First-principles data

formula; symmetry; case; theory; remark; quadrupole coupling eQVzz/h of ⁹¹Zr [MHz]
monoclinic ZrO2; P21/c; La on Zr's site next to a vacancy of O, charge -2, spin 1/2, on the O site with 3 Zr at a mean 2.09 Å, about C1 symmetry, nucleus: Zr with 6 O at 2.16 to 2.46 Å, with the most spin; r²SCAN on HSE06 geometries; not checked against measurements; -38.7
ordered Hf0.5Zr0.5O2; Pc, #7; Ta dopant on a Hf site, polar orthorhombic phase, Hf and Zr in alternate (001) planes, charge 0, spin 1/2, about C1 symmetry, nucleus: Zr with 7 O at 2.04 to 2.26 Å, 3.46 Å from the atom with the most spin; r²SCAN on HSE06 geometries; not checked against measurements; 18.6